Simulation summary

| compound | symmetry | case | theory | remark | lowest Γ-point phonon frequency excluding acoustic modes (imaginary reported as negative) [1/cm] |
|---|---|---|---|---|---|
| monoclinic Ga₄NP₂As | Pm, no. 6 | - | GFN1-xTB (tight binding) | - | 59.98 |
| rhombohedral ordered Mg₀.₅Hg₀.₅S | R3̄m, no. 166 | at 2 GPa | PBEsol | - | 79.22 |
| rhombohedral ordered Cd₀.₇₅Hg₀.₂₅Te | R3m, no. 160 | +1.5% uniaxial strain along [1-100] | HSE06 | - | 21.71 |
| trigonal GaAlPN | P3m1, no. 156 | - | PBEsol | - | 110.4 |
| monoclinic Cu₃AsTe₂Se₂ | C2, no. 5 | - | PBEsol | - | 56.48 |
| tetragonal SrPdAl₃ | I4mm, no. 107 | - | HISS | - | 107.5 |
| Hf2CuGa | Amm2 | - | PET-OMat-S (machine-learned potential) | - | 98.32 |
| tetragonal Cu₄P | I4/m, no. 87 | - | SOGGA | - | 118.3 |
| trigonal Ge₂Y₂S₅ | P3̄m1, no. 164 | on the lattice of Ge2Bi2S5 | r2SCAN+rVV10 | - | -94.66 |
| LiCN | Pnma | - | HSE06 | doubtful: two programs disagree under PBEsol | 62.23 |
| trigonal VReS₃Se | P3m1, no. 156 | - | r2SCAN+D3(BJ) | doubtful: a missing or small moment may come from starting with too little spin, or none | 37.32 |
| tetragonal MnGaSi | I4/mmm, no. 139 | -2% biaxial strain in the (001) plane | PBEsol | - | 85.90 |